Computed values

At the r2SCAN meta-GGA level, a Ga atom (neighbours O at 1.80, 1.81, 1.82 and 1.91 Å; nearest metal Ga at 2.81 Å; 2.28 Å from the defect) at an O vacancy (charge +2; the missing O was bonded to 1 In and 2 Ga; nearest metals Ga at 2.3 Å, Ga at 2.4 Å, In at 2.6 Å, Zn at 2.8 Å and Ga at 3.1 Å) in amorphous oxide with a metal composition of In:Ga:Zn = 2:3:1 (remark: such values missed their lab check; a learned potential made the glass; includes a lasting rearrangement of the glass) shows a nuclear quadrupole coupling constant C_Q of ⁷¹Ga of 18.5 MHz and a η (EFG) of 0.38.